Simulation summary

With LAK, we obtain for Pt3LiPd [P2/m] (remark: doubtful: it includes the strain energy of another functional's geometry) an energy of mixing from Pt3Pd2 and Pt3Li2 in the R-3m structure of -47.26 meV/atom.